Ta5Cr2 in R-3m (-1.5% biaxial strain in the (0001) plane) was studied in optPBE-vdW, where its volume equals 16 Å³/atom. Within DFT (PBEsol), BaIn6Sn2 in P4/mmm is found to have a lowest zone-center optical phonon frequency (negative if imaginary) of 21.12 cm⁻¹.